According to r2SCAN+U+rVV10, the Rb2MnZr3O2F12 (0 1 1) surface in Imm2, orthorhombic has a surface energy γ of 0.58 J/m2.